DFT results

With DD-RSH-CAM, as a correction to r2SCAN, we obtain for chalcopyrite magnesium germanium phosphide (1 1 0) an electron affinity χ calculated with DD-RSH-CAM of 3.59 eV and an E_vac − E_VBM (DD-RSH-CAM, lowest-energy surface) of 5.82 eV.

Calculations on the (100) surface of Pb2CdTeO6 (C2/c) with DD-RSH-CAM, as a correction to r2SCAN (remark: about 0.5 eV more on a face of like energy) yield an electron affinity χ calculated with DD-RSH-CAM of 2.43 eV and an E_vac − E_VBM (DD-RSH-CAM, lowest-energy surface) of 6.53 eV.

With DD-RSH-CAM, as a correction to r2SCAN, we obtain for monoclinic Ba(SeCN)2 (0 0 1) (C2/c, no. 15) an electron affinity χ calculated with DD-RSH-CAM of 1.88 eV and an E_vac − E_VBM (DD-RSH-CAM, lowest-energy surface) of 7.88 eV.

Calculations on the (01-12) facet of nordenskiöldine (CaSn(BO3)2) with DD-RSH-CAM, as a correction to r2SCAN (remark: about 0.9 eV less on a face of like energy) yield an electron affinity χ calculated with DD-RSH-CAM of 2.28 eV and an E_vac − E_VBM (DD-RSH-CAM, lowest-energy surface) of 10.31 eV.

Calculations on monoclinic Mg2CdSe3 (0 1 0) (Cc, no. 9) with DD-RSH-CAM, as a correction to r2SCAN yield an electron affinity χ calculated with DD-RSH-CAM of 3.65 eV and an E_vac − E_VBM (DD-RSH-CAM, lowest-energy surface) of 7.26 eV.

Calculations on the (001) surface of Na2SnTeO6 (P21/c) with DD-RSH-CAM, as a correction to r2SCAN (remark: about 0.4 eV more on a face of like energy) yield an electron affinity χ calculated with DD-RSH-CAM of 3.62 eV and an E_vac − E_VBM (DD-RSH-CAM, lowest-energy surface) of 8.14 eV.

Calculations on the (001) surface of Ba3Si2As4 (C2/c) with DD-RSH-CAM, as a correction to r2SCAN yield an electron affinity χ calculated with DD-RSH-CAM of 2.69 eV and an E_vac − E_VBM (DD-RSH-CAM, lowest-energy surface) of 4.15 eV.

With DD-RSH-CAM, as a correction to r2SCAN, we obtain for orthorhombic Ca2PO3N (0 1 0) (Pnma, no. 62) (remark: about 1.6 eV less on a face of like energy) an electron affinity χ calculated with DD-RSH-CAM of 0.02 eV and an E_vac − E_VBM (DD-RSH-CAM, lowest-energy surface) of 6.83 eV.